Within PBEsol, Ti4TaGe3 (C2/c) (remark: doubtful: it relaxed to a cell whose proportions differ from the given one's by over 8%) is found to have a density of states within about 0.4 eV of the Fermi level of 0.840 states/eV per atom.

Within r²SCAN+SOC, a neutral Zn-on-Au antisite (14-fold site) in CaAu6Zn6 (P6/mmm) (39-atom cell) is found to have a density of states within about 0.4 eV of the Fermi level of 0.309 states/eV per atom.

A neutral Te vacancy defect (site 2 of 2) in ordered ZnSe0.25Te0.75 (Pmm2) (32-atom supercell, referenced to the pure elements) was studied in r2SCAN, where its formation energy equals 3.31 eV.

Within AM05, Ta2Si (ditantalum silicide) (I4/mcm) is found to have a density of states within about 0.4 eV of the Fermi level of 0.591 states/eV per atom.

A neutral Al vacancy defect in Al4PAsSb2 (I-4) (40-atom supercell, referenced to the pure elements) was studied in r2SCAN, where its formation energy equals 3.79 eV.

Within r2SCAN, Ir4PbGe3 (Pm) is found to have a density of 14.37 g/cm³, a mean distance to the nearest neighbour of 2.500 Å, a lattice constant a of 5.614 Å, a lattice constant b of 3.727 Å, a lattice constant c of 6.602 Å and a β of the conventional cell of 92.22 °.

The (001) surface of La2GaTe (Cmcm) (8.7 Å film) was studied in r2SCAN, where its surface energy equals 0.87 J/m².

Cd substituting for Ir in IrO2 (iridium oxide) (Pa-3) (with 6.25% cadmium) was studied in OFR2, where its density of states within about 0.4 eV of the Fermi level equals 0.611 states/eV per atom.